Computed values

At the r2SCAN meta-GGA level, Ca₂IrO₄ (Pbam, no. 55) shows a theoretical density of 6.43 g/cm³, an E_hull (compound itself excluded from the hull) of 27 meV atom⁻¹, an energy of cohesion of 5.50 eV/atom and a Fermi-level density of states of 0.23 per eV per atom.